[DFT-PBEsol] barium bismuth niobium oxide Ba2BiNbO6 (space group P4/mmm), 7.5 GPa: density of states within about 0.2 eV of the Fermi level = 0.140 states/eV per atom
[DFT-PBEsol] Ti2CN (space group Pmmn): density of states within about 0.2 eV of the Fermi level = 0.284 states/eV per atom
[DFT-PBE] β-NiAl: density of states within about 0.2 eV of the Fermi level = 0.417 states/eV per atom, mean Fermi velocity = 7.297 10⁵ m/s
[LDA (VWN)] tantalum niobium nitride TaNb2N3 (space group Immm), 4 GPa: density of states within about 0.2 eV of the Fermi level = 0.455 states/eV per atom
[MS2] 1T-PtSe2 (remark: doubtful): density of states within about 0.2 eV of the Fermi level = 0.179 states/eV per atom, mean Fermi velocity = 3.758 10⁵ m/s
[revPBE] cesium indium titanium hydride Cs2InTiH6 (space group Fm-3m): density of states within about 0.2 eV of the Fermi level = 0.659 states/eV per atom, spin polarisation near the Fermi level = 100 %, largest spin moment on one atom = 0.682 μB
[optB88-vdW] TaSi2C3 (space group Imm2), +1% biaxial strain parallel to (001): density of states within about 0.2 eV of the Fermi level = 0.225 states/eV per atom
[DFT-PBE] Li2Al intermetallic (space group Cmcm): density of states within about 0.2 eV of the Fermi level = 0.263 states/eV per atom
[DFT-r2SCAN] NbWS2Se2 (space group P3m1), under biaxial strain of +3% in the (0001) plane, other dimensions fixed: density of states within about 0.2 eV of the Fermi level = 0.480 states/eV per atom
[DFT-PBE] HgGeO3 (space group R32), 12 GPa (remark: doubtful): density of states within about 0.2 eV of the Fermi level = 0.021 states/eV per atom
[DFT-PBE] lithium palladium iron oxide LiPd2FeO4 (space group C2/m), +2% biaxial strain parallel to (010): density of states within about 0.2 eV of the Fermi level = 0.467 states/eV per atom, spin polarisation near the Fermi level = -21.97 %, largest spin moment on one atom = 1.946 μB, energy relative to the unstrained cell = 8.427 meV/atom, mean in-plane stress, positive in tension = 6.456 GPa
[WC] rock-salt ScN (space group Fm-3m), on the lattice of HfN: density of states within about 0.2 eV of the Fermi level = 0.026 states/eV per atom
[PBE+D3(BJ)] Ag2Te (space group F-43m), at 2 GPa (remark: doubtful: the average over energy may be far from the value at the Fermi level itself, and can even change the other way): density of states within about 0.2 eV of the Fermi level = 0.113 states/eV per atom
[DFT-PBEsol] CoFe2 intermetallic (space group Fmmm), -2% biaxial strain parallel to (001): density of states within about 0.2 eV of the Fermi level = 0.750 states/eV per atom, mean Fermi velocity = 3.678 10⁵ m/s, spin polarisation near the Fermi level = -34.73 %, largest spin moment on one atom = 2.478 μB
[DFT-PBE] L12 Pt3Zn, uniaxial [001] strain of +3%, laterally clamped: density of states within about 0.2 eV of the Fermi level = 0.943 states/eV per atom, energy relative to the unstrained cell = 11.18 meV/atom, uniaxial stress, positive in tension = 7.498 GPa
[DFT-PBEsol] PdGeO2 (space group R-3m): density of states within about 0.2 eV of the Fermi level = 0.624 states/eV per atom, mean Fermi velocity = 2.490 10⁵ m/s
[DFT-PBEsol] barium nickel tin telluride BaNiSnTe4 (space group I-4): density of states within about 0.2 eV of the Fermi level = 0.419 states/eV per atom
[vdW-DF] ordered Si0.5Ge0.125Sn0.375 (space group P2): density of states within about 0.2 eV of the Fermi level = 0.020 states/eV per atom
[DFT-PBEsol] Pb2SbVO6 (space group Pmm2), -0.5% uniaxial strain along [010]: density of states within about 0.2 eV of the Fermi level = 0.307 states/eV per atom, spin polarisation near the Fermi level = 80.82 %, largest spin moment on one atom = 1.123 μB, energy relative to the unstrained cell = 0.252 meV/atom, uniaxial stress, positive in tension = -0.964 GPa
[WC] β-LiAl (space group Fd-3m): density of states within about 0.2 eV of the Fermi level = 0.181 states/eV per atom, mean Fermi velocity = 5.592 10⁵ m/s
[DFT-PBEsol] ordered Sn0.25Si0.75 (space group P-4m2), in the GeSi3 lattice (remark: doubtful): density of states within about 0.2 eV of the Fermi level = 0.033 states/eV per atom
[DFT-r2SCAN] PtPdNi2Si4 (space group Pm): density of states within about 0.2 eV of the Fermi level = 0.226 states/eV per atom
[rev-vdW-DF2] iron selenide FeSe (space group P63mc): density of states within about 0.2 eV of the Fermi level = 0.796 states/eV per atom, mean Fermi velocity = 2.613 10⁵ m/s, spin polarisation near the Fermi level = -24.59 %, largest spin moment on one atom = 1.308 μB
[DFT-PBE] nickel indium antimonide Ni2InSb (space group Fm-3m), 8 GPa: density of states within about 0.2 eV of the Fermi level = 0.471 states/eV per atom, mean Fermi velocity = 4.674 10⁵ m/s
[AM05] GaBAsSb (space group Pmm2), under uniaxial strain of +3% in the [100] direction (remark: doubtful): density of states within about 0.2 eV of the Fermi level = 0.040 states/eV per atom
[DFT-PBE] InAuPdSn (space group P3m1), on the lattice of InAuNiSn: density of states within about 0.2 eV of the Fermi level = 0.410 states/eV per atom, mean Fermi velocity = 9.452 10⁵ m/s
[DFT-PBEsol] PtNi3Al4 (space group Cmmm), +3% shear strain between [001] and [010]: density of states within about 0.2 eV of the Fermi level = 0.371 states/eV per atom, energy relative to the unstrained cell = 3.996 meV/atom, shear stress = 3.436 GPa
[rev-vdW-DF2] Al2NP (space group P-3m1): density of states within about 0.2 eV of the Fermi level = 0.300 states/eV per atom, mean Fermi velocity = 9.685 10⁵ m/s
[SCAN] ReMoS2Se2 (space group P3m1): density of states within about 0.2 eV of the Fermi level = 0.442 states/eV per atom
[DFT (LDA)] 1T-VTe2 (space group P-3m1), +3% uniaxial strain along [0001]: density of states within about 0.2 eV of the Fermi level = 0.750 states/eV per atom, mean Fermi velocity = 3.045 10⁵ m/s, spin polarisation near the Fermi level = -0.76 %, largest spin moment on one atom = 0.673 μB, energy relative to the unstrained cell = 1.656 meV/atom, uniaxial stress, positive in tension = 0.539 GPa
[DFT-PBEsol] BeZn2Se3 (space group Immm) (remark: doubtful): density of states within about 0.2 eV of the Fermi level = 0.215 states/eV per atom
[DFT-PBEsol] Sc2MoN2O2 (space group P-6m2), in the Y2MoN2O2 lattice: density of states within about 0.2 eV of the Fermi level = 0.278 states/eV per atom, largest spin moment on one atom = 0.675 μB